Formula; Symmetry; Theory; Result
rhombohedral scandium(III) telluride; R-3, #148; r²SCAN+rVV10; "in-plane (ab) electron effective mass 0.74 m₀; electron effective mass along [001] 4.6 m₀"
monoclinic C12H18O2S; C2, #5; r²SCAN+rVV10; "me* along b 2.5 m₀; effective mass of conduction electrons along a direction inclined 32° to the reciprocal lattice vector a* 3.3 m₀; effective mass of electrons at an angle of 15° to [10−1] 13 m₀"
hexagonal Sr2Ba3Sb3; P63/mcm, #193; r²SCAN+rVV10; "in-plane (ab) electron effective mass 0.51 m₀; electron effective mass along [001] 0.23 m₀"
monoclinic Sn3MgBr2Cl6; C2/m, #12; r²SCAN+rVV10; "effective mass of electrons at an angle of 10° to [10−1] 0.43 m₀; me* along b 0.82 m₀; effective mass of electrons at an angle of 32° to [101] 2.7 m₀"